Calculated properties

## hexagonal ZnCaSi (P63/mmc, #194)
DFT-PBEsol results
ΔHf: -0.48 eV atom⁻¹

## HfO2: the (−111) surface of monoclinic HfO2 with 4 H added and 1 O removed, structure ac1a73
Our DFT code (PBEsol) results
net change in energy since the start: -0.65 eV

## Si: silicon with 2 O and 1 H added, in charge state −1, structure ee5859
Our DFT code (PBEsol) results
net change in energy since the start: -0.08 eV

## tetragonal Os2CeSi2(001) slab (I4/mmm, #139), different surface termination
DFT (r2SCAN) results
work function: 2.20 eV

## rhombohedral BiRbF6 (R-3, #148)
DFT (r2SCAN) results
EST(h⁺): 1.49 eV
depth of the in-gap state of the self-trapped hole: 3.97 eV

## rhombohedral TiCaBr6 (R3, #146)
rev-vdW-DF2 results
ρ: 3.84 g/cm³
energy above the convex hull of competing phases: 25 meV/atom

## MgSiO3 perovskite
DFT (r2SCAN) results
ρ: 4.10 g/cm³
energy above the convex hull of competing phases: 201 meV/atom
E_coh: 5.85 eV atom⁻¹
expt.: density = 4.1 g/cm³ (perovskite, 298 K, magnesium end-member)

## Ti3In2N2 (P-3m1)
DFT (r2SCAN) results
ρ: 6.70 g/cm³
energy above the convex hull of competing phases: 140 meV/atom
E_coh: 5.18 eV atom⁻¹
electronic density of states at the Fermi level N(EF): 0.67 per eV per atom

## ZnTe doped to 10^17.62 cm⁻³ with phosphorus and grown at 1000 °C in 10^0 bar of hydrogen with the anion chemical potential a fraction 0.31 of the way from the anion-poor to the anion-rich limit
VASP (PBEsol) results
remark: in holes, at the solubility limit
log10 of the maximum achievable doping in cm⁻³: 20.28

## LiThCu2P2 (P-3m1)
DFT (r2SCAN) results
ΔHf: -0.83 eV atom⁻¹

## Na2Pt2O3 (P41212)
DFT (r2SCAN) results
mean atomic volume: 14.1 Å³/atom

## cubic Mg3Sc (Fm-3m, #225), ion: H, by: interstitial, directions: 3
a learned potential (on structures that it relaxed and DFT didn't) results
ML-potential 3D percolation barrier for interstitial H migration: 0.16 eV

## H in Ir with 10 ppm Ti at 500 °C and +1.2 GPa
VASP (PBEsol) results
remark: positive pressure is hydrostatic tension
E_mig: 0.504 eV
binding energy at the trapping site: 0.122 eV
log₁₀[D_app/(m² s⁻¹)]: -9.813
log10 of the apparent Sieverts constant in mol m⁻³ Pa^(−1/2): -5.41

## monoclinic ErNa3Cl6 (P21/c, #14)
r²SCAN+rVV10 results
ρ: 3.12 g/cm³
energy above the convex hull of competing phases: -1 meV/atom

## GdOBr (P-6m2), face: (0 0 1)
PET-OMat, on slabs that it relaxed and DFT didn't results
mean surface energy γ of the equilibrium morphology, with slab geometries optimised by an ML potential alone: 0.25 J m⁻²
Wulff area fraction of the predominant crystal form, from slabs optimized solely with a machine-learned interatomic potential: 61 %
Wulff shape flatness (slabs relaxed with an MLIP only): 4.23
elongation of the equilibrium crystal habit, based on surface slabs optimised with a machine-learned potential alone: 1
sphericity of the equilibrium crystal shape (MLIP-only slab relaxation): 0.68
fraction of the equilibrium crystal shape covered by {001} facets, from slabs relaxed only with a machine-learned potential: 61 %

## orthorhombic BiYO2Br2 (Pmma, #51)
DFT-PBEsol results
ρ: 6.55 g/cm³

## half-Heusler BiNiMg
DFT (r2SCAN) results
mean atomic volume: 19.9 Å³/atom

## RhPtGa2 (Fm-3m)
DFT (r2SCAN) results
ΔHf: -0.58 eV atom⁻¹

## hexagonal Sn3Pt2IrY3 (P-62m, #189)
DFT (r2SCAN) results
ΔHf: -1.13 eV atom⁻¹

## rhombohedral Ag3TeI (R3, #146)
r²SCAN+rVV10 results
net magnetization: 0.00 μ_B/atom

## Ni3Cu2Be4Zn2 (I4/mmm), (001) surface, no spin
DFT (r2SCAN) results
surface energy γ: 1.25 J m⁻²

## tetragonal InSbO4 (I41md, #109)
DFT (r2SCAN) results
ΔHf: -1.68 eV atom⁻¹

## Au3Pd/Re(0001) at 100 °C
RPBE adsorption energies and vibrations in a desorption rate by detailed balance results
T_des: 210 K

## Cs6Zn2O5 (Cm)
hybrid DFT (HSE06) results
calculated energy band gap: 3.01 eV

## tetragonal AlCuSiSe4 (I-4, #82)
r²SCAN+rVV10 results
ΔHf: -0.61 eV atom⁻¹

## monoclinic MoNbAs2S4(001) slab (P2/m, #10)
DFT (r2SCAN) results
surface energy γ: 0.05 J m⁻²

## Ir Σ5(310) GB with Y
Our DFT code (PBE) results
excess energy per unit grain boundary area: -0.367 J m⁻²
solute segregation energy ΔE_seg: -2.84 eV per solute
weakest-bound solute segregation energy: -2.84 eV
grain boundary excess length: 1.18 Å

## MgPdPt (Cmmm), (100) surface
DFT (r2SCAN) results
surface energy γ: 1.49 J m⁻²

## H–Si(NH)–CH2–Si–OCH3 dimer structure at a strain of −1%
Quantum ESPRESSO (PBE, equivalent core) results
core-level shift (CLS) of O 1s: 0.14 eV
Si 2p binding energy shift of the left atom: 0.76 eV

## Ba2CaTeO6 (Fm-3m)
DFT (r2SCAN) results
net magnetization: 0.00 μ_B/atom

## Zr2ReTc (Fm-3m), (331) surface
r²SCAN+rVV10 results
surface energy γ: 2.84 J m⁻²

## tetragonal GeS2 (P42/nmc, #137)
r²SCAN+D4 results
ρ: 3.39 g/cm³
energy above the convex hull of competing phases: 29 meV/atom
expt.: GeS2 (orthorhombic, Fdd2): density = 3.01 g/cm³ (298 K)